Formula & Functional & Remark & Re–V pair migration energy along [12̄10] (Ru sites) [eV] & Re–V pair migration energy along [101̄1̄] (Ru sites) [eV] \\
\hline
grain-boundary diffusion of Re along the (101̄2)[12̄10] symmetric tilt boundary of hcp Ru & PBEsol & the same calculation in r2SCAN missed its lab check & 2.36 & 2.79 \\